DFT results

We ran r2SCAN+D3(BJ)-ATM+SOC on P substituting for Te in RhGeTe (Pbca) (1 in 8) (remark: doubtful) and found that its substitution energy is 1.00 eV.

We ran r2SCAN+SOC on Sn substituting for Al (7-fold site) in Mg3Ag2Al7 (R-3m) (1 in 28) (remark: doubtful: it includes the strain energy of another functional's geometry) and found that its substitution energy is 0.46 eV.

We ran SG4 on a substitutional Cd impurity at the Hf site in Hf2S (dihafnium sulfide) (P63/mmc, #194) (1-in-16 replacement) and found that its substitution energy is 1.39 eV.

When a substitutional C impurity at the Si site (site 9 of 10) in SnGeSi10 (P3m1, #156) (1-in-40 replacement) is calculated with BEEF-vdW (remark: doubtful: it includes the strain energy of another functional's geometry), the substitution energy is 2.20 eV.

When a substitutional Br impurity at the O site (site 1 of 5) in CaGe2O5 (P-1, #2) (1-in-20 replacement) is calculated with DFT (r2SCAN), the substitution energy is 5.81 eV.

When a substitutional Ag impurity at the Pd site (next to 2 Ge and 9 Pd) in Pd5Ge (C2/m, #12) (1-in-30 replacement) is calculated with hybrid DFT (HSE06), the substitution energy is 0.55 eV.

We ran DFT-PBEsol on a substitutional Hg impurity at the Al site (site 1 of 2) in Ga3Al2BAs6 (P3m1, #156) (1-in-6 replacement) and found that its substitution energy is 1.74 eV.

We ran DFT (r2SCAN) on Au substituting for Mo in MoB (C2/c) (1 in 14) and found that its substitution energy is 3.76 eV.

We ran DFT (r2SCAN) on P substituting for S (5-fold site) in In3S4 (P-1) (1 in 20) and found that its substitution energy is 0.72 eV.

When a substitutional Cu impurity at the Pd site in CaPd2NiGa4 (R-3m, #166) (1-in-8 replacement) is calculated with MACE-MPA-0 (machine-learned potential), the substitution energy is 0.98 eV.

We ran DFT (LDA) on Pb substituting for Ga (site 1 of 3) in La2Pd3InGa4 (C222) (1 in 12) (remark: doubtful: it includes the strain energy of another functional's geometry) and found that its substitution energy is 0.88 eV.

We ran DFT-PBEsol on a substitutional Sb impurity at the Ta site in LaTa4O12 (Im-3m, #229) (1-in-8 replacement) and found that its substitution energy is 5.46 eV.

When a substitutional Se impurity at the O site in Sc6Al2O (Fm-3m, #225) (1-in-4 replacement) is calculated with DFT (LDA) (remark: doubtful: it includes the strain energy of another functional's geometry), the substitution energy is 5.55 eV.

We ran DFT (r2SCAN) on Te substituting for Br in Cs2SnBr2Cl4 (I4/mmm) (1 in 8) and found that its substitution energy is 2.76 eV.

We ran MACE-MPA-0 (machine-learned potential) on a substitutional Te impurity at the Se site in Ge2S3Se (Cm, #8) (1-in-6 replacement) (remark: doubtful: it includes the strain energy of another functional's geometry) and found that its substitution energy is 0.40 eV.

When a substitutional Mo impurity at the vanadium site (site 2 of 3) in V5S8 (pentavanadium octasulfide) (C2/m, #12) (1-in-10 replacement) is calculated with DFT-PBEsol, the substitution energy is 0.45 eV.